First-principles data

When a Te_{Br} center (next to 2 Na and 4 Tl) in Tl₃NaBr₄ (space group Cmmm) (12.5% Te doping) is calculated with HSE06, the computed gap between filled and empty levels is 0.000 eV.
We ran PBEsol on Zn substituting for Mg (next to 2 Au, 8 Mg and 2 Pd) in Mg8PdAu2 (space group Immm) (1 in 32) and found that its substitution energy is 0.12 eV.
When a TlAgS(010) slab (space group Pnma) (slab thickness = 4.3 Å) is calculated with PBEsol, the surface energy is 0.30 J/m2.
When a Sc₂Y₂Ge₂N(100) slab (space group I4/mmm) (slab thickness = 10.6 Å) is calculated with HSE06, the density of states within about 0.2 eV of the Fermi level is 0.308 states/eV per atom.
When Hg substituting for Al (site 4 of 5) in InAl5As4Sb2 (space group P3m1) (1 in 20) is calculated with r2SCAN, the substitution energy is 1.11 eV.
We ran r2SCAN on a Siᵢ (q = 0) center in ordered Ge₀.₀₆₂₅Si₀.₉₃₇₅ (space group Amm2) (32-atom cell, Si-rich growth conditions) and found that its formation energy is 4.28 eV.
When a PtY₂Si(001) slab (space group P2₁/m) (slab thickness = 21.9 Å) is calculated with HSEsol+SOC, the work function is 2.34 eV.
When an In_{Cd} center (site 2 of 4) in Zn₂Cd₄S₃Te₃ (space group P3m1) (1 out of 12) is calculated with HSE06 (remark: doubtful), the net spin moment of the cell is 0.500 μB and the largest spin moment on one atom is 0.161 μB.
We ran PBEsol on GaTi₄C₂As (space group P6̄m2) and found that its bulk modulus is 162 GPa.
We ran HSE06 on the (100) surface of Cs2CuAuBr6 (space group I4/mmm) (15.1 Å film) and found that its computed band gap is 1.63 eV.
When ordered Ta₀.₅Nb₁.₅TiC₃ (space group C2/m) is calculated with HLE17, the density of states within about 0.4 eV of the Fermi level is 0.370 states/eV per atom.
We ran HSE06 on a Ga₄CoCa(001) slab (space group Pmma) (slab thickness = 13.5 Å) and found that its density of states within about 0.2 eV of the Fermi level is 0.393 states/eV per atom.
When a V_{Zr} (q = 0) center in SnAuZr₆ (space group Pm3̄) (pure-element reservoirs, 32-atom supercell) is calculated with PBEsol, the formation energy is 2.59 eV.
When a V_{S} (q = 0) center (site 2 of 2) in Pt₃TeS₂Se₃ (space group Cm) (27-atom supercell) is calculated with rVV10, the density of states within about 0.4 eV of the Fermi level is 0.331 states/eV per atom.
When a V_{Sn} (q = 0) center (next to 3 Ag, 3 Pd and 6 Sn) in Sn₂Ag₅Pd (space group P3m1) (pure-element reservoirs, 32-atom supercell) is calculated with PET-OMAD-S (machine-learned potential), the formation energy is 0.44 eV.
When Sr2SnP2 (space group Cmc21) is calculated with LAK, the computed band gap is 1.03 eV.
When a RuZr₄(100) slab (space group I4/m) (slab thickness = 11.7 Å) is calculated with r2SCAN, the surface energy is 2.00 J/m2.
When a Mn_{Pd} (q = 0) center (site 2 of 4) in Ga₂Pd₉Mn (space group P4/mmm) (48-atom supercell) is calculated with r2SCAN (remark: not the ground state), the mean outward shift of the defect site's first shell of neighbours is -0.013 Å and the largest shift of a host atom is 0.120 Å.
When an Y_{Ca} center in Sn₆MgCa (space group P4/mmm) (1 out of 4) is calculated with PBEsol, the density of states within about 0.4 eV of the Fermi level is 0.473 states/eV per atom.
We ran r2SCAN+rVV10 on Sb₈TeSe₂ (space group C2/m) and found that its mean distance from Se to its 3 nearest neighbours is 2.849 Å.
We ran r2SCAN on Sb₂ScAlO₆ (space group R3m) and found that its mean electron effective mass is 0.52 m_e.
When an In₅Sr(101̄0) slab (space group P6/mmm) (slab thickness = 4.5 Å) is calculated with r2SCAN (remark: doubtful), the density of states within about 0.2 eV of the Fermi level is 0.565 states/eV per atom.
When Ba2MgSn6 (space group P-3m1) is calculated with PET-MAD-S 1.6 (machine-learned potential), the formation energy is -0.47 eV/atom.
We ran TM on Mo₄Ta₂B₃C (space group Amm2) and found that its computed band gap is 0.00 eV.